DFT results

SrMg5As4 (space group P-3m1)
functional: LDA
hole eff. mass (directional harmonic avg.): 0.202 m_0

cubic NbRhSn (space group F-43m), ε_[111] = +1.5%, uniaxial
functional: LDA
calculated direct gap Eg,dir: 0.800 eV

rhombohedral Mg4ZnSe5 (space group R-3m)
functional: r²SCAN
unit cell dimension a: 3.849 angstrom
lattice parameter c: 47.12 angstrom
density: 4.594 g cm⁻³
average nearest-neighbour interatomic distance: 2.714 angstrom

Ba8Ni3Pt (space group R-3m)
functional: SevenNet-0 (machine-learned potential)
enthalpy of formation: -0.14 eV atom⁻¹